formula	space group	case	method	remark	result
C	Fd-3m	O on C's site, net spin 0 μB at charge +2 and 1 μB at charge +1	DD-r²SCAN	-	(2+/1+) defect level above the top of the valence band 0.35 eV; (2+/1+) defect level below the bottom of the conduction band 5.23 eV
HfZrO4	Pc	C on O's site, on the O site with 2 Hf + 2 Zr neighbours at a mean 2.19 Å, net spin 0 μB at charge +2 and 1 μB at charge +1, in a metastable form at charge +1	HSE	it has rearranged away from the named sites; one charge is never the lowest (negative U); the host also self-traps holes; such energies were too low in their lab check	vertical transition energy for radiative hole capture, initial charge state +1 3.30 eV; vertical photoionisation energy for hole release from charge state +2 5.39 eV